r2SCAN+rVV10 gives Fe_Mo+V_Se defect complex in free-standing 2H-MoSe2 single layer (remark: a lower bound, as the guest's own compounds aren't counted; not checked against measurements) a neutral dopant formation energy in Mo-rich conditions with bcc Fe as the dopant reference of 3.66 eV and a neutral dopant formation energy in Se-rich conditions with bcc Fe as the dopant reference of 2.64 eV. PBEsol ΔSCF on HSE06 geometries gives an O atom (bonded to 3 Al at 1.81 to 1.95 Å; 2.0 Å from the defect's centre; 3.0 Å into the amorphous Al2O3 from the interface) at an O vacancy (charge +2; 3.7 Å into the amorphous Al2O3 from the interface) in a stack of amorphous Al2O3 film on amorphous SiO2 (remark: atoms' shifts narrowly missed their lab check; one small model of the interface; includes a wider rearrangement of the stack) an O 1s XPS peak shift toward higher binding energy from the average position inside the amorphous Al2O3 before the defect is introduced of 0.92 eV, an initial-state contribution to the O 1s core-level shift relative to the mean line position inside defect-free amorphous Al2O3 of 1.21 eV and a screening contribution to the O 1s binding-energy shift with respect to the average inside the a-Al2O3 without the defect of -0.29 eV. r2SCAN+rVV10 predicts that a Ga atom (bonded to 3 C, and to 3 W of the surface) of intact adsorbed GaEt3 on pristine tungsten (110) substrate (coverage 0.88 per nm²) (remark: at best metastable, as a reacted form is lower) has a minimum bond distance r_min(Ga–C) of 2.01 Å, a longest Ga–C bond length of 2.03 Å, a distance from Ga to the nearest surface W atom of 2.69 Å, a Ga-W bond length to surface (max) of 2.74 Å and a vertical position with respect to the top non-H surface atom prior to adsorption of 2.2 Å. r2SCAN meta-GGA gives In at the Σ19 (116) symmetric tilt grain boundary about [1-10] in bcc Mo (one solute atom per 0.61 nm²) (remark: only its sign was checked against measurements) a Rice-Wang ΔW_sep per solute, most favorable free-surface site on either side of the fracture (< 0 embrittling) of -1.53 eV and an areal change in separation energy caused by the solute, for the most favorable site on either fracture surface of -0.40 J m-2. rev-vdW-DF2 predicts that CHOH/Ir(111) with 1.9 EtCp nm⁻² preadsorbed (1.61 nm² cell) (remark: this method missed its lab check on clean surfaces; the clean surface's cell may differ in width) has a change in E_ads with respect to the pristine surface (positive = less strongly bound) of 0.19 eV. RPBE//rev-vdW-DF2 gives MoO2Br(ads) on Mo3Si(110) with Si termination and a precoverage of 17.7 Si/nm² (1.35 nm² cell) (remark: the same calculation in rev-vdW-DF2 missed its lab check on clean surfaces; the surface itself rearranges; the search may have missed a lower arrangement of the layer) an E_ads (negative if bound) of -2.22 eV. LDA on r2SCAN+rVV10 geometries predicts that a freestanding Hf0.5Zr0.5O2 membrane with (010) faces and 6 cation layers, derived from the polar oIII polymorph (Pca2_1) (polar axis c, Hf and Zr in alternate planes, 2×1 cell, bare, doped with 2 La for Hf and 1 O vacancy per 53 Å² cell, dopants in the second cation layer) (remark: the same calculation in r2SCAN+rVV10 missed its lab check; includes a move of the O vacancy to the surface; the doped film is only metastable with the dopants in the middle) has an energy change on moving La from the middle of the film to the given site (negative if favorable) of 0.036 eV per La. HSE06 hybrid DFT predicts that Li in an interstitial position (Li_i) in cubic SrTiO3 (Pm-3m) (remark: a lower state may be missing; this method missed its lab check) has a highest thermodynamically stable charge state of 1 e and a lowest stable charge state of 0.00 e.